Calculated properties

We ran HSE06 with spin-orbit coupling on CuRb₃Te₂ (R-3c) and found that its conduction-band density of states mass md* on the n-type side is 0.34 mₑ and its calculated excess of the smallest direct bandgap over the fundamental bandgap is 0.04 eV.